- diamond cubic silicon, complex formed by As at a substitutional site and interstitial F, q = 0, C3v: r2SCAN meta-GGA bond length F-Si (at the defect, 64-site cell) 1.766 Å, net spin moment 0 μB
- α-quartz silica (P3_221, No. 154), complex formed by F substituting for O and a vacancy on the Si sublattice, charge state +1, C1 symmetry: r2SCAN meta-GGA (remark: further local modes may be missing) bond length F-Si (at the defect, 72-site cell, one k-point) 1.570 Å, bond length O-O (at the defect, 72-site cell, one k-point) 1.460 Å, net spin moment 0 μB